Simulation summary

crystal; symmetry; system; theory; result
orthorhombic tantalum pentoxide; Cmmm, No. 65; -; PBEsol; longest center-to-vertex distance in the Ta coordination polyhedron 2.195 Å
orthorhombic TaW₅; Cmmm, No. 65; uniaxial strain ε = -1.2% along [001]; r2SCAN; "longest center-to-vertex distance in the Ta coordination polyhedron 2.782 Å; mean transverse normal strain 0.379 %"
weberite-type La₃O₇Ta; -; uniaxial strain ε = -1% along [010]; r2SCAN; "longest center-to-vertex distance in the Ta coordination polyhedron 2.003 Å; mean transverse normal strain 0.192 %"
orthorhombic Ni₅Ta; Cmmm, No. 65; biaxial ε∥ = -0.75%, (001) plane; r2SCAN; "longest center-to-vertex distance in the Ta coordination polyhedron 2.562 Å; εzz (z normal to the (001) plane) 0.864 %"
orthorhombic Pd₂Ta; Immm, No. 71; biaxial ε∥ = -2.25%, (100) plane; r2SCAN; "longest center-to-vertex distance in the Ta coordination polyhedron 2.976 Å; εzz (z normal to the (100) plane) 3.492 %"
orthorhombic TaW₃; Immm, No. 71; biaxial ε∥ = +1%, (001) plane; r2SCAN; "longest center-to-vertex distance in the Ta coordination polyhedron 2.794 Å; εzz (z normal to the (001) plane) -0.900 %"
HfTaNi4Si4; Cmmm; -; r2SCAN; longest center-to-vertex distance in the Ta coordination polyhedron 3.047 Å
orthorhombic ordered LiTa₀.₅Nb₀.₅O₃; Amm2, No. 38; biaxial ε∥ = -0.5%, (001) plane; r2SCAN; "longest center-to-vertex distance in the Ta coordination polyhedron 1.972 Å; εzz (z normal to the (001) plane) 0.647 %"
orthorhombic C₂HfNbTa; Imm2, No. 44; biaxial ε∥ = -1%, (001) plane; r2SCAN; "longest center-to-vertex distance in the Ta coordination polyhedron 2.173 Å; εzz (z normal to the (001) plane) 0.657 %"
orthorhombic Mo₃TaTi₂; Cmmm, No. 65; uniaxial strain ε = -1% along [100]; r2SCAN; "longest center-to-vertex distance in the Ta coordination polyhedron 2.766 Å; mean transverse normal strain 0.455 %"
CrB-type tantalum monoboride; -; uniaxial strain ε = -0.75% along [001]; r2SCAN; "longest center-to-vertex distance in the Ta coordination polyhedron 2.567 Å; mean transverse normal strain 0.182 %"
monoclinic Ge₆HfTaTi; P2, No. 3; under 1.5 GPa; r2SCAN; "longest center-to-vertex distance in the Ta coordination polyhedron 2.881 Å; volume strain εV -1.050 %"
orthorhombic Rh₂Ta; Cmmm, No. 65; -; r2SCAN; longest center-to-vertex distance in the Ta coordination polyhedron 3.020 Å
orthorhombic C₃HfNbTa; Imm2, No. 44; uniaxial strain ε = -1% along [100]; r2SCAN; "longest center-to-vertex distance in the Ta coordination polyhedron 2.265 Å; mean transverse normal strain 0.218 %"